Computed values

a mean-field microkinetic model on RPBE//rev-vdW-DF2 (worse than guessing on published processes) gives thermal atomic layer deposition of Mo on Mo(110) from MoOF4 and B2H6, with MoOF4 dosed first (doses: 10 Pa for 2 s then 100 Pa for 10 s, with 5 s purges) (remark: this model missed its lab check; saturation is unsure, as dense layers rebuild the surface; self-limited growth) a net Mo growth per cycle at 400 °C of 0.62 atoms/nm².